Simulation summary

The point defect Zn<sub>Al</sub> (5-fold site) in Al<sub>2</sub>Cu<sub>3</sub>CoTi<sub>2</sub> in Pm, No. 6 (1 out of 8) was studied in r²SCAN, where its density of states within about 0.4 eV of the Fermi energy equals 0.645 states/eV per atom.

Within r²SCAN, the (110) face of ordered Hf<sub>0.4</sub>Zr<sub>0.6</sub>N in I4/mmm, No. 139 (t<sub>film</sub> = 9.1 Å) is found to have a density of states within about 0.2 eV of the Fermi energy of 0.377 states/eV per atom.

Within r2SCAN+SOC, the point defect Sb<sub>Sn</sub> (site 2 of 3) in ordered Sn<sub>0.6</sub>Ge<sub>0.4</sub> in F222, No. 22 (1 out of 18) (remark: doubtful: it includes the strain energy of another functional's geometry) is found to have a ΔE<sub>sub</sub> of 0.5 eV.

Within HSE, the (001) face of NiZrGe in Pnma, No. 62 (t<sub>film</sub> = 10.9 Å) is found to have a computed band gap of 0.0 eV.

Within EAM (force field), PdNiCo<sub>6</sub>Fe<sub>6</sub> in Amm2, No. 38 is found to have a S-wave velocity of the polycrystalline material of 2.639 km/s and a Debye temperature (elastic) of 390.2 K.

Al<sub>2</sub>Cu<sub>4</sub>Zr<sub>3</sub> in C2/m, No. 12 was studied in r²SCAN, where its density of states within about 0.2 eV of the Fermi energy equals 0.733 states/eV per atom.

The point defect Ru<sub>Co</sub> (site 1 of 2) in Al<sub>16</sub>Co<sub>7</sub>Ti<sub>6</sub> in Fm-3m, No. 225 (1 out of 7) was studied in r²SCAN, where its density of states within about 0.4 eV of the Fermi energy equals 0.523 states/eV per atom, its spin polarisation near the Fermi level equals -19.19 %, its total spin moment per cell equals 7.996 μ_B and its maximum local spin moment equals 0.678 μ_B.

The (010) face of ordered In<sub>0.25</sub>Al<sub>0.75</sub>P<sub>0.5</sub>As<sub>0.5</sub> in Cm, No. 8 (t<sub>film</sub> = 8.0 Å) was studied in N12-SX, where its electron affinity (EA) equals 3.9 eV.